Calculated properties

crystal	case	theory	remark	result
α-cristobalite SiO2(101) surface with 4.9 single silanol groups per nm²	O atom (in C13H17HfO4; bonded to 2 O) of the adsorbed product of the step O-Hf(MeCp)2(OMe)* + O3 → O-Hf(MeCp)(OMe)(MeCpO3)* (earlier: Hf(MeCp)2Me(OMe) binds at O-H and loses Me as CH4), surface coverage 0.61 nm⁻²	r2SCAN ΔSCF on r2SCAN+rVV10 geometries	its lab check passed, but had no case like this; the product may have lower forms; less sure, as electrons probably drifted into a level that the hole pulls down	core-level O 1s binding energy (from the vacuum level of the adsorbate-free surface, calibrated to one measured line) 540.14 eV; core-level O 1s binding-energy shift (relative to the substrate's own line) 2.16 eV; final-state (screening) part of the O 1s shift (relative to the substrate's own line) -0.77 eV
amorphous InGaZnO4 with a low mass density of 5.24 g cm⁻³	In atom (neighbours O at 2.13, 2.15, 2.15, 2.21 and 2.37 Å; nearest metal Ga at 3.00 Å; 5.47 Å from the defect) at an O vacancy holding one H (charge 0; as H on metal; the missing O was bonded to 2 Ga and 1 Zn; nearest metals Ga at 1.7 Å, Ga at 1.8 Å, Zn at 3.1 Å, Zn at 3.4 Å and In at 3.8 Å)	r²SCAN	a learned potential made the glass; this form is never the stable one in HSE06	net s spin on the atom (in its PAW sphere) 0.001 electrons; net p spin on the atom (in its PAW sphere) 0.000 electrons; net d spin on the atom (in its PAW sphere) 0.000 electrons
free-standing HfO2 slab (parent phase: polar orthorhombic Pca21, orientation: (011), cation layers: 8)	P ∥ c, 2 H2O(ads) per face, 37 Å² cell	r2SCAN+rVV10	not checked against measurements	mean bond length in cation layer 1 (counted from the polarization's positive face) 2.106 Å; mean bond length in cation layer 2 (counted from the polarization's positive face) 2.135 Å; mean bond length in cation layer 3 (counted from the polarization's positive face) 2.112 Å; mean bond length in cation layer 4 (counted from the polarization's positive face) 2.117 Å; mean bond length in cation layer 5 (counted from the polarization's positive face) 2.115 Å; mean bond length in cation layer 6 (counted from the polarization's positive face) 2.122 Å